Calculated properties

Sb2PI [P3m1] (under 6 GPa pressure) was studied in PBE+D3(BJ), where its calculated E_g equals 0.00 eV.

barium tetrafluorostannate (BaSnF4) [P4/nmm] ((001) biaxial strain, ε = -2.4%) was studied in rev-vdW-DF2, where its calculated direct gap E_g,dir equals 3.605 eV.

hafnium silicate (HfSiO4) [F-43m] ((001) biaxial strain, ε = -2.25%) was studied in GGA-PBEsol, where its average high-frequency dielectric constant equals 2.238, its directionally averaged long-wavelength refractive index equals 1.496 and its birefringence (n_e − n_o) equals 0.027. Experimentally, unstrained HfSiO4 (phase not stated) has an electronic permittivity of 3.8.

Within HSE06, TiCrO4 [Pmn2_1] (sheared by +1.5% between the [010] and [001] axes) is found to have a largest single-site spin moment (m_max) of 1.737 Bohr magnetons.